Relaxed structures from a DFT study of interstitial Ni at the P core of the 90° Shockley partial in GaP (F-43m)

They can include metastable forms and reference structures, such as a clean host or a free molecule. Learned potentials proposed many of the starting structures, and made any amorphous part.

The defect in the dipole's cell (Ga288NiP288, charge +1, net moment 1 μB), relaxed in r2SCAN:
577
Lattice="18.8726 -18.9398 0.0166 21.1277 18.9398 -0.0294 0 0 15.4207" pbc="T T T"
Ga 21.848 -15.374 0.01
P 15.074 -13.012 0.01
Ga 17.306 -12.221 0.009
P 10.56 -9.859 0.02
P 17.277 -9.855 0.006
Ga 19.508 -9.07 0.003
P 19.545 -6.706 0.002
P 26.162 -6.717 -0.001
Ga 28.378 -5.962 0.017
Ga 8.268 -5.884 0.015
Ga 21.773 -5.915 -0.001
P 28.441 -3.594 0.001
P 34.835 -3.647 -0.008
P 8.179 -3.52 0.012
Ga 3.66 -2.758 0.011
Ga 17.496 -2.758 -0.002
P 17.829 -0.407 -0.001
Ga 1.059 0.402 0.009
P 34.082 2.714 0.005
P 20.337 2.76 -0.006
Ga 16.008 3.608 -0.004
Ga 22.579 3.563 -0.009
Ga 36.308 3.565 -0.012
P 16.074 5.949 0.004
P 22.685 5.923 -0.004
P 29.432 5.865 0.034
Ga 18.282 6.721 -0.004
Ga 24.925 6.705 0.001
Ga 31.678 6.688 0
P 11.671 9.05 -0.015
P 18.299 9.073 0.001
P 24.958 9.072 -0.002
Ga 13.88 9.812 0.026
Ga 20.508 9.867 -0.006
Ga 27.193 9.864 0.01
P 20.469 12.228 -0.01
P 27.167 12.234 -0.007
Ga 16.053 12.945 -0.007
Ga 22.683 13.02 -0.013
P 22.571 15.381 -0.022
Ga 18.126 16.15 -0.021
P 3.313 -0.401 0.057
Ga 7.588 0.405 0.055
Ga 29.417 3.476 0.089
P 13.856 12.159 0.068
Ga 30.661 -2.895 0.233
Ga 13.4 0.589 0.215
P 31.265 -0.601 0.753
Ga 11.148 0.591 1.311
P 33.332 -0.602 1.644
P 11.77 -3.433 1.792
P 10.554 2.834 1.826
P 16.326 -16.17 1.934
Ga 18.543 -15.369 1.937
P 18.429 -13.012 1.934
P 25.043 -12.981 1.912
Ga 13.915 -12.253 1.939
Ga 20.646 -12.223 1.931
P 13.911 -9.866 1.933
P 20.612 -9.863 1.928
P 27.22 -9.86 1.913
Ga 16.156 -9.07 1.936
Ga 22.825 -9.07 1.927
Ga 29.441 -9.14 1.923
P 29.441 -6.806 1.927
P 16.197 -6.697 1.939
P 22.856 -6.712 1.925
P 9.452 -6.635 1.938
Ga 18.444 -5.915 1.932
Ga 25.072 -5.939 1.922
Ga 11.71 -5.823 1.875
P 25.154 -3.576 1.913
P 4.826 -3.532 1.947
P 18.57 -3.549 1.935
Ga 33.751 -2.926 1.932
Ga 27.356 -2.803 1.895
Ga 14.119 -2.707 1.903
Ga 20.818 -2.749 1.92
P 21.144 -0.396 1.903
P 27.708 -0.45 1.862
Ga 16.826 0.405 1.944
Ga 23.409 0.407 1.853
Ga 37.758 0.411 1.892
P 4.074 2.764 1.92
P 17.042 2.764 1.924
P 23.698 2.76 1.908
Ga 32.839 3.434 1.933
Ga 25.978 3.526 1.916
Ga 6.241 3.614 1.888
Ga 19.26 3.559 1.924
Ga 12.72 3.671 1.899
P 32.795 5.838 1.919
P 19.362 5.918 1.925
P 26.055 5.899 1.923
P 12.768 5.994 1.92
Ga 8.368 6.743 1.873
Ga 14.983 6.718 1.932
Ga 21.582 6.717 1.924
P 14.987 9.059 1.949
P 21.615 9.08 1.924
P 28.336 9.066 1.937
Ga 17.191 9.844 1.93
Ga 23.841 9.872 1.924
P 17.155 12.197 1.928
P 23.813 12.239 1.918
Ga 19.351 13.002 1.918
Ga 26.042 13.041 1.923
P 19.235 15.362 1.907
Ga 21.428 16.168 1.903
P 21.115 18.53 1.901
Ga 9.441 -9.031 1.951
Ga 31.634 -6.059 2.039
Ga 7.058 -2.695 1.977
P 14.618 -0.386 1.976
Ga 4.444 0.411 1.975
Ga 28.311 6.675 1.964
P 6.734 -0.337 2.096
P 30.491 2.655 2.068
P 31.589 -3.723 2.18
Ga 29.864 0.365 2.382
P 11.32 -0.356 3.541
Ga 26.599 0.39 3.742
Ga 34.299 0.384 3.719
Ga 26.111 -9.114 3.841
P 12.815 -6.635 3.834
Ga 28.329 -6.11 3.843
P 28.305 -3.764 3.795
P 21.888 -3.556 3.846
Ga 24.112 -2.766 3.84
Ga 10.747 -2.656 3.771
P 24.392 -0.408 3.816
P 36.599 -0.414 3.76
Ga 1.076 0.405 3.839
P 34.052 2.735 3.839
P 13.748 2.77 3.814
P 20.348 2.761 3.847
P 7.287 2.886 3.835
Ga 15.957 3.55 3.848
Ga 22.592 3.559 3.84
Ga 36.301 3.552 3.825
Ga 9.481 3.664 3.772
P 22.697 5.924 3.846
P 9.469 5.998 3.794
Ga 11.677 6.739 3.844
Ga 24.937 6.714 3.848
P 11.671 9.071 3.845
P 24.977 9.089 3.848
P 20.46 12.216 3.846
P 27.22 12.288 3.845
Ga 22.673 13.01 3.843
P 22.554 15.37 3.832
Ga 18.122 16.169 3.827
P 19.651 -16.175 3.863
Ga 21.854 -15.374 3.864
P 15.069 -13.024 3.861
P 21.745 -13.02 3.859
Ga 17.304 -12.229 3.86
Ga 23.947 -12.228 3.852
P 10.56 -9.867 3.872
P 17.279 -9.865 3.859
P 23.905 -9.878 3.852
Ga 19.509 -9.076 3.856
Ga 12.794 -9.029 3.853
P 26.112 -6.775 3.852
P 19.548 -6.713 3.855
Ga 15.082 -5.877 3.863
Ga 21.773 -5.918 3.852
Ga 8.338 -5.782 3.871
P 34.838 -3.624 3.876
P 15.178 -3.505 3.872
P 8.357 -3.366 3.872
Ga 3.636 -2.768 3.863
Ga 17.47 -2.742 3.86
P 3.307 -0.408 3.86
P 17.821 -0.392 3.904
Ga 13.533 0.399 3.892
Ga 20.081 0.405 3.858
P 27.074 2.719 3.869
P 16.048 5.909 3.858
P 29.427 5.86 3.918
Ga 18.261 6.696 3.852
Ga 31.68 6.676 3.855
P 18.287 9.054 3.854
Ga 13.889 9.804 3.885
Ga 20.498 9.855 3.851
Ga 27.218 9.899 3.857
P 13.879 12.14 3.921
Ga 16.057 12.959 3.862
Ga 29.401 3.471 3.985
Ga 30.427 -2.91 4.091
Ga 7.718 0.583 4.081
P 29.876 -0.612 4.659
Ga 9.965 0.587 5.179
P 27.799 -0.598 5.507
Ga 27.312 -2.892 5.733
P 33.417 -0.472 5.693
Ga 37.733 0.402 5.697
P 10.525 2.83 5.683
Ga 12.728 3.585 5.746
Ga 8.367 6.726 5.737
P 21.123 18.54 5.73
P 16.304 -16.177 5.784
Ga 18.53 -15.379 5.788
P 18.421 -13.019 5.79
P 25.037 -12.985 5.792
Ga 13.949 -12.214 5.789
Ga 20.64 -12.23 5.788
P 20.606 -9.87 5.786
P 27.204 -9.871 5.773
P 13.927 -9.841 5.778
Ga 29.424 -9.178 5.793
Ga 16.169 -9.061 5.784
Ga 22.819 -9.078 5.78
Ga 9.441 -9.035 5.8
P 29.455 -6.842 5.8
P 16.208 -6.695 5.779
P 22.847 -6.723 5.782
P 9.451 -6.639 5.797
Ga 25.064 -5.963 5.781
Ga 18.452 -5.915 5.781
Ga 11.707 -5.825 5.78
Ni 29.142 -4.596 5.81
P 4.804 -3.556 5.783
P 18.578 -3.553 5.777
P 25.122 -3.611 5.776
P 11.76 -3.43 5.778
Ga 20.824 -2.753 5.776
Ga 33.707 -2.844 5.779
Ga 7.025 -2.712 5.781
Ga 14.082 -2.685 5.821
P 21.15 -0.401 5.782
Ga 4.304 0.406 5.811
Ga 16.689 0.407 5.829
Ga 23.384 0.417 5.763
P 4.066 2.768 5.779
P 17.025 2.758 5.78
P 23.681 2.768 5.776
Ga 19.254 3.549 5.773
Ga 32.922 3.544 5.804
Ga 6.244 3.611 5.786
Ga 25.946 3.552 5.773
P 12.755 5.935 5.762
P 19.359 5.912 5.778
P 26.045 5.917 5.784
P 32.844 5.91 5.781
Ga 14.966 6.697 5.787
Ga 21.582 6.707 5.774
Ga 28.297 6.699 5.82
P 14.982 9.044 5.809
P 21.613 9.071 5.776
P 28.331 9.081 5.792
Ga 17.189 9.83 5.783
Ga 23.839 9.86 5.775
P 17.158 12.182 5.782
P 23.806 12.226 5.769
Ga 19.349 13.006 5.772
Ga 26.032 13.023 5.767
P 19.233 15.37 5.757
Ga 21.429 16.175 5.758
Ga 31.654 -6.074 5.874
P 6.504 -0.389 5.854
P 14.389 -0.331 5.938
P 30.685 2.707 5.928
P 31.558 -3.712 5.977
Ga 31.287 0.415 6.239
P 9.793 -0.38 7.392
Ga 10.408 -2.681 7.619
P 24.546 -0.408 7.629
Ga 26.856 0.387 7.581
Ga 34.544 0.373 7.568
Ga 9.493 3.633 7.626
P 19.644 -16.176 7.718
Ga 21.848 -15.375 7.72
P 15.074 -13.012 7.72
P 21.75 -13.014 7.716
Ga 17.306 -12.221 7.72
Ga 23.946 -12.19 7.709
P 10.56 -9.859 7.73
P 17.277 -9.855 7.716
P 23.921 -9.841 7.709
Ga 12.803 -9.052 7.71
Ga 19.508 -9.07 7.714
Ga 26.136 -9.07 7.704
P 12.842 -6.673 7.688
P 19.545 -6.706 7.713
P 26.159 -6.716 7.709
Ga 28.371 -5.972 7.735
Ga 8.267 -5.884 7.725
Ga 15.102 -5.903 7.71
Ga 21.773 -5.916 7.71
P 34.821 -3.646 7.699
P 8.179 -3.52 7.722
P 15.225 -3.541 7.706
P 21.893 -3.55 7.707
P 28.478 -3.539 7.714
Ga 3.658 -2.758 7.721
Ga 17.496 -2.758 7.709
Ga 24.122 -2.754 7.698
P 17.829 -0.407 7.71
P 36.748 -0.422 7.657
Ga 1.057 0.402 7.718
Ga 20.064 0.406 7.693
P 27.111 2.735 7.675
P 34.081 2.714 7.713
P 7.334 2.78 7.693
P 20.337 2.76 7.704
P 13.809 2.887 7.702
Ga 16.007 3.608 7.707
Ga 22.579 3.563 7.702
Ga 36.307 3.565 7.697
P 16.074 5.949 7.715
P 22.685 5.923 7.707
P 29.432 5.867 7.744
P 9.464 5.971 7.66
Ga 11.677 6.71 7.69
Ga 18.281 6.722 7.707
Ga 24.925 6.705 7.712
Ga 31.679 6.688 7.71
P 11.672 9.047 7.701
P 18.298 9.074 7.712
P 24.958 9.071 7.708
Ga 13.881 9.812 7.738
Ga 20.508 9.868 7.704
Ga 27.193 9.863 7.719
P 20.467 12.229 7.7
P 27.167 12.233 7.703
Ga 16.056 12.946 7.707
Ga 22.682 13.02 7.697
P 22.569 15.381 7.686
Ga 18.117 16.149 7.684
P 3.311 -0.401 7.767
Ga 7.588 0.404 7.763
Ga 29.415 3.479 7.8
P 13.863 12.157 7.793
Ga 13.4 0.589 7.926
Ga 30.683 -2.835 7.98
P 31.294 -0.564 8.484
Ga 11.148 0.592 9.02
P 33.357 -0.587 9.366
P 11.769 -3.432 9.503
P 10.554 2.835 9.537
P 16.325 -16.169 9.644
Ga 18.543 -15.369 9.647
P 18.429 -13.012 9.644
P 25.044 -12.979 9.623
Ga 13.915 -12.252 9.649
Ga 20.646 -12.223 9.642
P 13.911 -9.866 9.643
P 20.613 -9.863 9.639
P 27.222 -9.857 9.624
Ga 16.156 -9.07 9.646
Ga 22.826 -9.071 9.639
Ga 29.441 -9.131 9.635
P 29.442 -6.796 9.64
P 16.197 -6.697 9.649
P 22.855 -6.713 9.636
P 9.451 -6.635 9.648
Ga 18.444 -5.915 9.643
Ga 25.071 -5.943 9.634
Ga 11.71 -5.823 9.585
P 25.16 -3.582 9.624
P 18.57 -3.549 9.646
Ga 27.369 -2.832 9.638
Ga 14.118 -2.707 9.614
Ga 20.819 -2.749 9.632
P 27.716 -0.467 9.572
P 21.144 -0.396 9.613
Ga 23.41 0.406 9.564
Ga 37.76 0.412 9.602
P 4.074 2.765 9.63
P 17.042 2.764 9.635
P 23.699 2.759 9.618
Ga 32.839 3.435 9.644
Ga 25.979 3.525 9.627
Ga 6.242 3.615 9.598
Ga 19.26 3.559 9.634
Ga 12.719 3.673 9.611
P 32.795 5.838 9.63
P 19.362 5.919 9.635
P 26.056 5.898 9.633
P 12.767 5.997 9.636
Ga 8.37 6.745 9.583
Ga 14.983 6.717 9.643
Ga 21.582 6.717 9.634
P 21.615 9.08 9.634
P 28.336 9.066 9.648
Ga 17.191 9.845 9.641
Ga 23.841 9.873 9.634
P 17.155 12.198 9.643
P 23.813 12.239 9.628
Ga 19.351 13.003 9.63
Ga 26.042 13.041 9.632
P 19.232 15.363 9.614
Ga 21.426 16.168 9.611
P 21.117 18.531 9.612
Ga 9.441 -9.032 9.662
P 4.825 -3.532 9.656
Ga 33.764 -2.915 9.652
Ga 7.057 -2.695 9.687
P 14.617 -0.386 9.687
Ga 4.443 0.411 9.684
Ga 16.826 0.405 9.655
Ga 28.311 6.675 9.675
P 14.988 9.058 9.661
Ga 31.635 -6.045 9.754
P 6.734 -0.337 9.805
P 30.489 2.665 9.781
P 31.604 -3.708 9.904
Ga 29.862 0.376 10.099
P 11.317 -0.356 11.252
Ga 26.605 0.384 11.449
Ga 34.314 0.394 11.431
P 12.815 -6.635 11.544
Ga 10.746 -2.656 11.482
P 24.395 -0.409 11.526
P 36.608 -0.413 11.474
P 13.748 2.77 11.525
P 7.288 2.888 11.546
Ga 22.591 3.559 11.55
Ga 36.303 3.555 11.536
Ga 9.483 3.667 11.482
P 9.469 6.001 11.505
P 22.554 15.371 11.541
Ga 18.132 16.171 11.539
P 19.652 -16.174 11.573
Ga 21.855 -15.373 11.575
P 15.071 -13.022 11.572
P 21.747 -13.018 11.57
Ga 17.305 -12.228 11.57
Ga 23.949 -12.226 11.563
P 10.561 -9.867 11.583
P 17.28 -9.863 11.569
P 23.91 -9.875 11.564
Ga 19.509 -9.076 11.567
Ga 26.118 -9.111 11.556
Ga 12.794 -9.029 11.564
P 26.121 -6.771 11.562
P 19.548 -6.713 11.566
Ga 28.341 -6.088 11.567
Ga 15.082 -5.877 11.574
Ga 21.773 -5.917 11.563
Ga 8.338 -5.782 11.581
P 28.334 -3.768 11.55
P 21.893 -3.556 11.557
P 34.851 -3.619 11.593
P 15.178 -3.505 11.582
P 8.356 -3.367 11.582
Ga 3.636 -2.768 11.572
Ga 24.119 -2.767 11.551
Ga 17.47 -2.741 11.57
P 3.308 -0.407 11.571
P 17.82 -0.392 11.614
Ga 1.076 0.406 11.55
Ga 13.532 0.399 11.602
Ga 20.081 0.405 11.568
P 27.076 2.716 11.579
P 34.055 2.741 11.55
P 20.348 2.761 11.557
Ga 15.958 3.55 11.559
P 16.049 5.908 11.569
P 22.697 5.925 11.556
P 29.427 5.862 11.63
Ga 18.262 6.696 11.562
Ga 24.937 6.715 11.558
Ga 31.68 6.676 11.566
Ga 11.675 6.75 11.558
P 11.667 9.084 11.562
P 18.288 9.053 11.565
P 24.977 9.09 11.557
Ga 13.888 9.806 11.594
Ga 20.498 9.856 11.561
Ga 27.218 9.899 11.568
P 13.873 12.143 11.638
P 20.461 12.217 11.557
P 27.22 12.288 11.555
Ga 16.054 12.962 11.576
Ga 22.674 13.011 11.553
Ga 29.4 3.475 11.699
Ga 30.447 -2.918 11.823
Ga 7.716 0.585 11.789
P 29.877 -0.611 12.362
Ga 9.968 0.589 12.893
P 27.8 -0.604 13.221
P 33.424 -0.464 13.401
Ga 37.736 0.403 13.412
P 10.525 2.832 13.393
Ga 8.373 6.738 13.448
P 21.125 18.54 13.443
P 16.305 -16.176 13.495
Ga 18.53 -15.378 13.499
P 18.422 -13.018 13.501
P 25.043 -12.979 13.503
Ga 13.949 -12.214 13.5
Ga 20.641 -12.23 13.499
P 20.607 -9.869 13.497
P 27.223 -9.859 13.484
P 13.927 -9.841 13.488
Ga 16.169 -9.061 13.494
Ga 22.821 -9.078 13.49
Ga 29.438 -9.118 13.509
Ga 9.441 -9.035 13.51
P 29.433 -6.781 13.517
P 16.208 -6.695 13.489
P 22.848 -6.722 13.492
P 9.451 -6.639 13.507
Ga 25.064 -5.963 13.49
Ga 18.452 -5.914 13.491
Ga 11.707 -5.825 13.49
P 4.804 -3.556 13.493
P 18.578 -3.553 13.486
P 25.135 -3.609 13.487
P 11.759 -3.43 13.488
Ga 27.344 -2.914 13.458
Ga 20.824 -2.753 13.484
Ga 33.734 -2.83 13.5
Ga 7.025 -2.712 13.492
Ga 14.082 -2.686 13.531
P 21.15 -0.4 13.491
Ga 4.306 0.409 13.521
Ga 16.689 0.407 13.539
Ga 23.384 0.417 13.471
P 4.069 2.771 13.489
P 17.025 2.758 13.49
P 23.681 2.768 13.485
Ga 19.254 3.548 13.483
Ga 32.923 3.544 13.516
Ga 6.246 3.616 13.497
Ga 12.729 3.587 13.456
Ga 25.946 3.553 13.48
P 12.755 5.938 13.471
P 19.359 5.912 13.488
P 26.044 5.918 13.493
P 32.844 5.911 13.492
Ga 14.967 6.698 13.497
Ga 21.582 6.707 13.484
Ga 28.297 6.7 13.531
P 14.982 9.045 13.518
P 21.613 9.071 13.486
P 28.33 9.082 13.503
Ga 17.189 9.829 13.492
Ga 23.84 9.861 13.485
P 17.16 12.181 13.492
P 23.807 12.226 13.479
Ga 19.351 13.007 13.482
Ga 26.033 13.023 13.478
P 19.239 15.37 13.47
Ga 21.433 16.176 13.469
Ga 31.638 -6.044 13.577
P 6.507 -0.389 13.565
P 14.389 -0.332 13.648
P 30.688 2.704 13.638
P 31.607 -3.702 13.668
Ga 31.287 0.409 13.945
P 9.792 -0.381 15.105
Ga 10.408 -2.681 15.33
P 24.544 -0.406 15.338
Ga 26.85 0.395 15.287
Ga 34.537 0.372 15.283
Ga 9.494 3.635 15.337
P 19.645 -16.175 15.428
P 21.751 -13.013 15.426
Ga 23.946 -12.189 15.419
P 23.923 -9.84 15.419
Ga 12.803 -9.053 15.42
Ga 26.139 -9.071 15.41
P 12.842 -6.674 15.399
Ga 15.102 -5.903 15.42
P 15.225 -3.541 15.416
P 21.892 -3.549 15.414
Ga 24.121 -2.754 15.404
P 36.744 -0.422 15.369
Ga 20.064 0.406 15.403
P 27.111 2.74 15.383
P 7.334 2.781 15.404
P 13.809 2.886 15.41
P 9.464 5.972 15.37
Ga 11.676 6.714 15.397
